Computed values

Formula & Symmetry & Case & Functional & Remark & Emission FWHM at 0 K for electron capture in charge state +2 [eV] \\
\hline
monoclinic HfO2 & P21/c & vanadium (V, which isn't a vacancy) on Hf's site, net spin 1 μB at charge +2 and 0 μB at charge +1 & HISS & the same atoms are lower as another defect; such values missed their lab check & 0.56 \\